DFT results

[r2SCAN meta-GGA] low-temperature Mn4Al11, (111)-oriented surface: surface energy = 1.49 J/m2
[r2SCAN+rVV10] C6H5ON2Cl in P21/c: net moment = 0.00 μB/atom
[r2SCAN+rVV10] Cu2GeTe3 in Imm2, neutral Cu vacancy, Cu-rich: defect formation energy = 0.22 eV
[HSE06 hybrid DFT] defect chalcopyrite zinc gallium telluride in I-4: calculated least direct gap = 1.93 eV, density = 5.48 g/cm³, energy above competing phases = -16 meV/atom; vs observed: band gap = 1.35 eV (defect chalcopyrite, 298 K, structure assignment uncertain), density = 5.67 g/cm³ (defect chalcopyrite, structure assignment uncertain)